Simulation summary

Task: estimate the r²SCAN result for the rhombohedral copper indium oxide(11-20) surface in #160 (5.1 Å film) (remark: doubtful: it includes the strain energy of another functional's geometry).
Answer: surface energy σ 0.90 J/m^2

Q: What does PET-OMat-S (machine-learned potential) give for neutral antisite gallium on the copper sublattice in 2H-copper gallium oxide (32-atom cell, from the pure elements)?
A: The energy of formation is 0.26 eV.

Task: estimate the r²SCAN+rVV10 result for phosphorus substituting for sulfur (site 2 of 4) in hexagonal niobium tungsten tin sulfide NbW₂SnS₈ in #187 (1 in 24).
Answer: unit-cell parameter a 3.317 Å, lattice parameter c 24.61 Å, average of the 3 shortest interatomic distances from the doping site 2.449 Å and volumetric strain based on volume per atom 0.178 %

Task: estimate the PBE0@PBE result for CdZn3S2Se2 in P3m1.
Answer: calculated direct band gap 2.366 eV

Q: What does GGA-PBEsol give for a neutral vacant phosphorus site in rhombohedral boron subphosphide in #166 (28-atom cell, P-rich)?
A: The energy of formation is 6.56 eV.

Task: estimate the GGA-PBE result for the rhombohedral Pd-Ni compound PdNi(11-20) surface in #166 (5.3 Å film).
Answer: density of states N(E) averaged over approximately E_F ± 0.2 eV 1.715 states/eV per atom, spin polarization near E_F -83.55 % and largest atomic spin magnetic moment 0.953 Bohr magnetons

Q: What does GGA-PBEsol give for hexagonal Ge₂Pd₆Si in #174?
A: The density of states N(E) averaged over approximately E_F ± 0.4 eV is 0.226 states/eV per atom, the arithmetic mean of the Voigt and Reuss shear moduli is 44.82 GPa, the isotropic Young's modulus in the Voigt–Reuss–Hill (VRH) scheme is 124.1 GPa, the maximum zone-centre vibrational frequency of the computational cell is 324.6 1/cm and the excess enthalpy over a mechanical mixture of P-62m Pd₂Si and P-62m Pd₂Ge is 6.002 meV/atom.

Task: estimate the GGA-PBEsol result for the thortveitite-type cadmium pyroarsenate(110) surface (10.9 Å film).
Answer: ionization energy 7.27 eV

Task: estimate the RPBE result for a (100) film of IrCo2Ni (about 10 Å thick ({100} on the underlying tetragonal axes), with Al for the outermost Co).
Answer: density of states N(E) averaged over approximately E_F ± 0.2 eV 1.273 states/eV per atom, spin polarization near E_F -35.33 % and largest atomic spin magnetic moment 1.776 Bohr magnetons

Task: estimate the GGA-PBEsol result for a neutral carbon interstitial in tetragonal Th-Zn compound ThZn₄ in #139 (under -1.5% of biaxial strain in the (001) plane, 25-atom cell, Th-rich).
Answer: energy of formation 1.54 eV

Q: What does GGA-PBEsol give for the orthorhombic titanium molybdenum silicide TiMoSi₂(100) surface in #44 (9.2 Å film)?
A: The surface energy σ is 2.25 J/m^2.

Q: What does rev-vdW-DF2 give for a neutral Sn vacancy in Sn3SSe5 in P31m (27-atom cell, from the pure elements) (remark: doubtful: the cell, or its vacuum, may be too small for this result)?
A: The energy of formation is 2.67 eV.